Computed values

hexagonal AlN(101̄0)/rock-salt MgO(100) heterojunction | r2SCAN+rVV10 with HSE06 band edges | VBO (AlN relative to MgO): 1.26 eV | CBO (AlN relative to MgO): 0.210 eV; vs measured: the interface of AlN with MgO: valence band offset 0.2 eV (AlN's edge is the higher, film, XPS), conduction band offset 1.5 eV (MgO's edge is the higher, film, XPS)
β-TeO₃(011̄2)/tetragonal RbAlF₄(001) heterojunction | r2SCAN+rVV10 with HSE06 band edges | VBO (TeO₃ relative to RbAlF₄): -1.85 eV | CBO (TeO₃ relative to RbAlF₄): -8.37 eV
tetragonal AlInP₂(100) [zincblende (110)]/monoclinic Ag₂SiS₃(001) heterojunction | r2SCAN+rVV10 with HSE06 band edges | VBO (AlInP₂ relative to Ag₂SiS₃): 0.483 eV | CBO (AlInP₂ relative to Ag₂SiS₃): 0.162 eV
perovskite YCrO₃(110)/rhombohedral MgPdF₆(011̄2) heterojunction | r2SCAN+rVV10 with HSE06 band edges | VBO (YCrO₃ relative to MgPdF₆): 1.95 eV | CBO (YCrO₃ relative to MgPdF₆): 2.14 eV
P3m1 CuScS2(11-20) on Ibam Ba2ZnSb2(110) | r2SCAN+rVV10 with HSE06 band edges | VBO (CuScS₂ relative to Ba₂ZnSb₂): -1.45 eV | CBO (CuScS₂ relative to Ba₂ZnSb₂): -0.215 eV
cubic BeSe(110)/orthorhombic BaTiO₃(100) heterojunction, lattice match 2 | r2SCAN+rVV10 with HSE06 band edges | VBO (BeSe relative to BaTiO₃): 2.06 eV | CBO (BeSe relative to BaTiO₃): 1.88 eV
Pmc21 AlInN2(010) [wurtzite (10-10)] on P-3m1 ZrS2(0001) | r2SCAN+rVV10 with HSE06 band edges | VBO (AlInN₂ relative to ZrS₂): 0.287 eV | CBO (AlInN₂ relative to ZrS₂): 1.13 eV
tetragonal RuIn₃(100)/X₁-La₂SiO₅(100) heterojunction | r2SCAN+rVV10 with HSE06 band edges | VBO (RuIn₃ relative to La₂SiO₅): 3.71 eV | CBO (RuIn₃ relative to La₂SiO₅): -1.98 eV
F-43m BP(100) on Fm-3m BaS(100) | r2SCAN+rVV10 with HSE06 band edges | VBO (BP relative to BaS): 2.09 eV | CBO (BP relative to BaS): 0.971 eV
α-CdP₂(100)/cubic Cs₂TeCl₆(100) heterojunction | r2SCAN+rVV10 with HSE06 band edges | VBO (CdP₂ relative to Cs₂TeCl₆): 1.90 eV | CBO (CdP₂ relative to Cs₂TeCl₆): 0.828 eV
rhombohedral NaNO₃(101̄4)/monoclinic Al₂Ge₂O₇(100) heterojunction | r2SCAN+rVV10 with HSE06 band edges | VBO (NaNO₃ relative to Al₂Ge₂O₇): 1.30 eV | CBO (NaNO₃ relative to Al₂Ge₂O₇): 0.770 eV
β-Ba₂TiO₄(010)/hexagonal ZnO(101̄0) heterojunction | r2SCAN+rVV10 with HSE06 band edges | VBO (Ba₂TiO₄ relative to ZnO): 0.239 eV | CBO (Ba₂TiO₄ relative to ZnO): 3.48 eV
P63/m Ba4Ta2O9(10-10) on Pmc21 ScAlN2(010) [wurtzite (10-10)] | r2SCAN+rVV10 with HSE06 band edges | VBO (Ba₄Ta₂O₉ relative to ScAlN₂): -1.03 eV | CBO (Ba₄Ta₂O₉ relative to ScAlN₂): 0.362 eV
cubic RbF(100)/hexagonal SrP(101̄0) heterojunction | r2SCAN+rVV10 with HSE06 band edges | VBO (RbF relative to SrP): -6.59 eV | CBO (RbF relative to SrP): 0.0119 eV
rhombohedral InSe(0001)/monoclinic Y₂SiO₅(101̄) heterojunction | r2SCAN+rVV10 with HSE06 band edges | VBO (InSe relative to Y₂SiO₅): 2.03 eV | CBO (InSe relative to Y₂SiO₅): -3.41 eV
rhombohedral ZnSnF₆(011̄2)/hexagonal GaN(112̄0) heterojunction | r2SCAN+rVV10 with HSE06 band edges | VBO (ZnSnF₆ relative to GaN): -2.51 eV | CBO (ZnSnF₆ relative to GaN): 0.619 eV
cubic LaAlO₃(110)/monoclinic Bi₂In₄S₉(101) heterojunction, lattice match 3 | r2SCAN+rVV10 with HSE06 band edges | VBO (LaAlO₃ relative to Bi₂In₄S₉): -1.01 eV | CBO (LaAlO₃ relative to Bi₂In₄S₉): 1.56 eV
rhombohedral KHoS₂(0001)/rhombohedral Al₂O₃(0001) heterojunction | r2SCAN+rVV10 with HSE06 band edges (remark: 4f levels left out) | VBO (KHoS₂ relative to Al₂O₃): 2.63 eV | CBO (KHoS₂ relative to Al₂O₃): -2.39 eV
C-type Dy₂O₃(110)/cubic BP(110) heterojunction | r2SCAN+rVV10 with HSE06 band edges (remark: 4f levels left out) | VBO (Dy₂O₃ relative to BP): -2.47 eV | CBO (Dy₂O₃ relative to BP): 1.07 eV
cubic Si(111)/hexagonal ZnO(0001)A heterojunction, lattice match 2 | r2SCAN+rVV10 with HSE06 band edges | VBO (Si relative to ZnO): 1.10 eV | CBO (Si relative to ZnO): -0.304 eV; vs measured: the interface of ZnO with Si: valence band offset 3.37 eV (Si's edge is the higher, film, B-doped hydrogenated microcrystalline Si on Al-doped ZnO, corrected for band bending, hard X-ray photoelectron spectroscopy)
wurtz-stannite Cu₂HgSiS₄(110)/hexagonal ZnO(101̄0) heterojunction | r2SCAN+rVV10 with HSE06 band edges | VBO (Cu₂HgSiS₄ relative to ZnO): 1.36 eV | CBO (Cu₂HgSiS₄ relative to ZnO): 0.481 eV
orthorhombic Sr₂Si(001)/α-CdP₂(100) heterojunction | r2SCAN+rVV10 with HSE06 band edges | VBO (Sr₂Si relative to CdP₂): 0.799 eV | CBO (Sr₂Si relative to CdP₂): -0.527 eV
trigonal ThCu₂P₂(0001)/hexagonal CdS(101̄0) heterojunction | r2SCAN+rVV10 with HSE06 band edges | VBO (ThCu₂P₂ relative to CdS): 1.07 eV | CBO (ThCu₂P₂ relative to CdS): -0.772 eV
rhombohedral KBrO₃(112̄0)/orthorhombic Ta₃N₅(001) heterojunction | r2SCAN+rVV10 with HSE06 band edges | VBO (KBrO₃ relative to Ta₃N₅): -2.05 eV | CBO (KBrO₃ relative to Ta₃N₅): 0.494 eV